{"formula": "AgRh", "sg": "P4/mmm", "xc": "DFT-PBE", "remark": "doubtful: it includes the strain energy of another functional's geometry", "energy of mixing from Rh and Ag in the Fm-3m structure [meV/atom]": 340.2}